DFT results

Q: What does r²SCAN give for P bound to a monovacancy in copper (space group #225) (P adjacent to 12 Cu)?
A: The ħω_min of the three P normal modes (frozen host) is 23 meV, the P vibrational energy ħω (middle of three modes, frozen host lattice) is 23 meV and the highest vibrational mode energy ħω of P (host atoms fixed) is 23 meV.

Q: What does HSE06+D3(BJ)//r²SCAN+rVV10 give for a 6-atom Cu cluster on α-cristobalite SiO2(101) with 4.9 single silanols per nm² (unreacted with the surface) (remark: the same calculation in r2SCAN+rVV10 missed its lab check; the flat form isn't level)?
A: The energy of the heaped or upright form less the flat-lying form is -0.26 eV.

Q: What does RPBE//rev-vdW-DF2 give for the Langmuir–Hinshelwood step Al(CH3)2* + MoO2Br2* → Al(CH3)2Br* + MoO2Br* on Mo(111) (remark: this method puts whole depositions too far uphill)?
A: The ΔEr (each adsorbed species calculated separately) is -0.47 eV.

Task: estimate the PW6B95-D3(BJ)//ωB97X-D3(BJ) result for the gas-phase protolysis NbBr5 + HCOOH → Nb(HCOO)Br4 + HBr (remark: the same calculation in ωB97M-V missed its lab check on activation energies).
Answer: singlet TS enthalpy relative to isolated reactants (T = 298 K) 6.3 kJ/mol

Task: estimate the rev-vdW-DF2 result for the cyclic adsorbate cyclo[CCCH(O)CHCH] on a Ru(10-15) slab (remark: this method missed its lab check).
Answer: energy of formation from H2O(g), CH4(g) and H2(g) 4.98 eV

Task: estimate the LDA on r²SCAN geometries result for 1/6[11-2](111) slip in titanium monoaluminide (space group #123) (2% biaxial tensile strain in the plane) (remark: not checked against measurements).
Answer: γ_usf with in-plane atomic positions held fixed and relaxation along the plane normal 368 mJ/m² and γ-surface energy at the full slip vector, atoms relaxed only perpendicular to the slip plane 169 mJ/m²

Q: What does DD-r²SCAN give for Ru at an interstitial site (Ru_i) in monoclinic hafnium(IV) oxide (space group #14) (total magnetic moment 2 μB for q = +4 and 1 μB for q = +3) (remark: an unsure charge correction; such values missed their lab check)?
A: The photoluminescence linewidth at 0 K for recombination of a conduction-band electron with the defect in charge state +4 is 0.52 eV.

Task: estimate the HSE06 result for β-MgPd3 (space group #221) (remark: not checked against measurements; this method has a lower state, which isn't used).
Answer: resistivity–mean free path product, constant-λ approximation 9.25 ×10⁻¹⁶ Ω m²

Task: estimate the r²SCAN+rVV10 result for the Wulff shape of brookite (Pbca) TiO2 (long axis a, with water at a chemical potential of -1.5 eV from a free molecule's energy at 0 K, built from the faces (001), (010), (100), (111), (210)) (remark: not checked against measurements).
Answer: area share of the (210) faces 33 %, area share of the (111) faces 51 %, area share of the (001) faces 6 %, area share of the (010) faces 6 % and area share of the (100) faces 4 %

Task: estimate the r²SCAN result for C on O's site next to Si on Hf's site in HfZrO4 (space group Pc) (an ordered alloy, in its lowest form at each charge) (remark: its two charges lie on unlike sites or axes; not checked against measurements).
Answer: (+/2-) CTL above the VBM 2.71 eV, pressure coefficient of ε(+1/-2) − EV 11 meV/GPa and pressure coefficient of the (+1/-2) transition level relative to the conduction band, as depth below the CBM 2 meV/GPa

Q: What does r²SCAN give for a self-supporting film (orientation (001), thickness 1.77 nm) of niobium monoarsenide (space group #109) (non-symmetric slab, 12 layers of atoms, niobium-terminated upper face decorated with ordered fluorine adatoms (8.3 nm⁻²), at 300 K, current parallel to the less resistive <100> axis in the film plane) (remark: not checked against measurements)?
A: The width-normalized ballistic conductance is 7.67 G₀/nm, the Sharvin conductance per unit cross section GSh/A is 0.336 ×10¹⁵ S/m², the area-normalized ballistic conductance relative to bulk is 6.66 and the relative conductivity σ/σ_bulk (constant-τ approximation, same τ for both) is 5.59.

Task: estimate the r²SCAN+rVV10//rev-vdW-DF2 result for CH3 adsorbed on Si-terminated MnP-type RhSi(011) (axes b < a < c) (remark: the same calculation in rev-vdW-DF2 missed its lab check).
Answer: adsorption energy E_ads (negative = bound) -2.59 eV and formation energy with CH4(g) and H2(g) as reference states -0.24 eV

Q: What does LAK on r²SCAN geometries give for an In atom (bonded to 5 O; 3.88 Å from the defect) at interstitial H (charge -1; as H on metal; nearest metals Zn at 1.6 Å, Zn at 1.7 Å, In at 3.3 Å, Zn at 3.4 Å and Zn at 3.4 Å) in low-density non-crystalline InGaZnO4 (mass density 5.24 g/cm³) (remark: such values missed their lab check, which had only other elements; a learned potential made the glass; usually not the lowest form at this charge)?
A: The quadrupole coupling constant C_Q of ¹¹⁵In is 143 MHz.

Task: estimate the binary-encounter-Bethe (BEB) theory on Hartree-Fock orbitals with an ωB97M-V threshold result for gaseous SiH(OEt)3 (name: triethoxysilane) (remark: not checked against measurements).
Answer: total electron impact ionisation cross-section at 100 eV 22.7 Å², total electron impact ionisation cross-section at 200 eV 18.5 Å², total electron impact ionisation cross-section at 500 eV 11.1 Å² and total electron impact ionisation cross-section at 1000 eV 6.78 Å²

Q: What does LDA give for an R-type WS2/MoS2 heterobilayer (WS2 on top) with AbA CaC stacking (sites bottom → top, anions uppercase, strained to one lattice, vertical D-field applied and quoted as D/ε_0, + = up, ions fixed) (remark: not checked against measurements)?
A: The ΔE relative to AbA BcB stacking at -2 V/nm is 0.00 meV per unit cell, the ΔE relative to AbA BcB stacking at -1 V/nm is -0.77 meV per unit cell, the ΔE relative to AbA BcB stacking at -0.4 V/nm is -1.23 meV per unit cell, the ΔE relative to AbA BcB stacking at 0 V/nm is -1.54 meV per unit cell, the ΔE relative to AbA BcB stacking at 0.4 V/nm is -1.85 meV per unit cell and the ΔE relative to AbA BcB stacking at 1 V/nm is -2.31 meV per unit cell.

Q: What does DD-PBE0 on HSE06 geometries give for a native O interstitial (O_i) in hexagonal lanthanum sesquioxide (charge -1, spin 1/2, about C2h symmetry, nucleus: La with 7 O at 2.35 to 2.72 Å, 4.82 Å from the atom with the most spin, mean of 2 alike) (remark: this charge is never the stable one)?
A: The Voronoi spin population of the atom is 0.006 electrons.